DFT results

Crystal & Symmetry & System & Functional & Remark & p contribution to the site's PAW-sphere spin magnetisation [electrons] \\
\hline
α-Al2O3 & R-3c & Se on O's site, charge +1, spin 1/2, about C2 symmetry, nucleus: O with 4 Al at 1.83 to 2.11 Å, 2.77 Å from the atom with the most spin, mean of 2 alike & HSE06 & this charge is never the stable one & 0.011 \\